According to PET-OMat-S (machine-learned potential), SnGeSi2C4 (Pm) has a mixing energy relative to SnSiC<sub>2</sub> and GeSiC<sub>2</sub> in the R3m structure of 21.99 meV per atom.